DFT results

We ran r²SCAN on hexagonal C40 TiSi$_{2}$ (+0.5% uniaxial strain along [1-100]) and found that its ⟨ε$_{⊥}$⟩ is -0.056 %.
We ran GFN1-xTB (tight binding) on In4Ga2P5As (P3m1) (+1.5% uniaxial strain along [1-100]) and found that its elastic strain energy is 1.267 meV atom⁻¹ and its uniaxial stress (tension positive) is 1.103 GPa.
When orthorhombic GeS is calculated with HLE16 (remark: doubtful), the extinction coefficient at 589 nm is 0.021.
We ran r²SCAN on Sb4 Sc2 Zn1 (P$\bar{4}$m2) (+0.8% biaxial strain in the (001) plane) and found that its atomic volume is 24.5 Å³/atom.
We ran DFT-LDA on SnBr2 (Pnma) and found that its atomic volume is 28.8 Å³/atom.
We ran HSE on As3 Ga4 N1 (Pmm2) and found that its density of electronic states g(E) within roughly 0.2 eV on either side of the Fermi level is 0.010 states/eV per atom.
We ran DFT-LDA on Sn2TeSe6 (P-31m) and found that its calculated minimum direct band gap is 1.080 eV.
We ran MS1 on HfMn3Zn8 (P3m1) (remark: doubtful: it includes the strain energy of another functional's geometry) and found that its ΔH$_{f}$ is -0.09 eV per atom.